Computed values

Compound  System  Theory  Remark  Largest on-path barrier, referenced to a local minimum along the path [eV]  Reaction energy to the fully separated products, referenced to the separated reactants [eV]  Energy cost of desorbing the volatile by-product [eV]
clean Mo(110) surface  reaction C8H18O3P* + H2 → OctPO3H2 + H* at a full inhibitor layer of octylphosphonic acid (bound by OctPO3H2 → PC8H18O3* + ½ H2; 5.9 per nm²), cell footprint 1.54 nm²  rev-vdW-DF2//r2SCAN+rVV10  r2SCAN+rVV10 missed its lab check on layers' densities and losses; other bonds change too  0.90  1.16  0.01